Task: estimate the r²SCAN result for Cu9Au5 (space group #166).
Answer: ΔHf 0.06 eV/atom

Task: estimate the r²SCAN result for Cr5Si (space group #164).
Answer: ΔHf -0.08 eV/atom

Q: What does r²SCAN give for CaMg2N2 (calcium magnesium nitride) (space group #164)?
A: The ΔHf is -0.98 eV/atom.

Task: estimate the r2SCAN+U result for Mn2O(BO3) (space group P21/c).
Answer: ΔHf -2.31 eV/atom

Q: What does r2SCAN+rVV10 give for Sr5Nb3O12F (space group #176)?
A: The ΔHf is -3.26 eV/atom.

Q: What does r2SCAN+rVV10 give for Ba3CdGa (space group #63)?
A: The ΔHf is -0.31 eV/atom.

Task: estimate the HSE06 result for Gd3YO6 (space group #206).
Answer: ΔHf -3.60 eV/atom

Task: estimate the r²SCAN result for Mg4Ag5In (space group #123).
Answer: ΔHf -0.18 eV/atom

Q: What does r²SCAN give for SrGaN (space group #129)?
A: The ΔHf is -0.72 eV/atom.

Q: What does HSE06 give for CeSn3O8 (space group #71)?
A: The ΔHf is -2.03 eV/atom.

Q: What does r2SCAN+rVV10 give for CrTa2S6 (space group #12)?
A: The ΔHf is -1.12 eV/atom.

Q: What does r²SCAN give for Mg4ZnO5 (space group I4/m)?
A: The ΔHf is -2.71 eV/atom.

Task: estimate the LDA result for Y2CuSi (space group #38).
Answer: ΔHf -0.58 eV/atom

Task: estimate the HSE06 result for SrLaN2 (space group #12).
Answer: ΔHf -0.88 eV/atom

Q: What does r²SCAN give for Sr3MgGe2O8 (space group #15)?
A: The ΔHf is -2.70 eV/atom.

Q: What does r2SCANh give for Pb24HfTi7O40 (space group #1)?
A: The ΔHf is -1.93 eV/atom.

Q: What does PBEsol give for Ti5SiSb2 (space group #140)?
A: The ΔHf is -0.71 eV/atom.

Q: What does r²SCAN give for SrGa2Br6 (space group #146)?
A: The ΔHf is -1.39 eV/atom.

Task: estimate the HSE06 result for Sr5Bi2O2 (space group #46).
Answer: ΔHf -1.81 eV/atom

Q: What does r²SCAN give for RbDyZnTe3 (space group #63)?
A: The ΔHf is -1.30 eV/atom.

Task: estimate the r²SCAN result for LaPt3 (space group #221).
Answer: ΔHf -0.89 eV/atom

Task: estimate the r2SCAN+rVV10 result for Ag2InAlTe4 (space group I-4).
Answer: ΔHf -0.36 eV/atom

Task: estimate the r²SCAN result for NbSi23O48 (space group #1).
Answer: ΔHf -2.98 eV/atom

Q: What does PBEsol give for Zr3SiO (space group #63)?
A: The ΔHf is -1.62 eV/atom.